Computed values

CsLu2F7 (space group No. 65) by HSE06 => E_f -4.01 eV per atom
Ti3Tc (space group Fm-3m), no spin by r2SCAN => E_f -0.18 eV per atom
Li3Mo2N4 (space group No. 26) by r2SCAN => net magnetization 0.00 μB/atom
MgPb5 (space group No. 87) by r2SCAN => cell volume per atom 31.2 Å3/atom
rhombohedral K2LiAlF6 (space group No. 166) by r2SCAN => net magnetization 0.00 μB/atom
Li2MgTiO4 (space group No. 91) by r2SCAN => net magnetization 0.00 μB/atom
HBr3 (space group No. 2) by HSE06 => computed bandgap energy 2.79 eV
Na3NiO2N (space group No. 36) by r2SCAN => E_f -0.85 eV per atom
Nb3BeB5 (space group P-62m) by PBE => net magnetization 0.00 μB/atom
CuPtO2 (space group No. 98) by r2SCAN => E_f -0.67 eV per atom
MnNi3Ge (space group No. 129) by PBE => E_f -0.13 eV per atom
dipotassium peroxide (KO) (space group No. 64) by PBE => E_f -1.05 eV per atom; vs experiment: formation enthalpy = -494.1 kJ/mol for K2O2 (298.15 K)